Simulation summary

crystal & space group & system & method & valence band maximum below the vacuum level [eV] \\
\hline
Mn2 S4 Sn1 & #65 & (010) facet, SnS₂-terminated, with Mn₂S₂ beneath, from the bulk band edges & DFT (r2SCAN) & 5.49 \\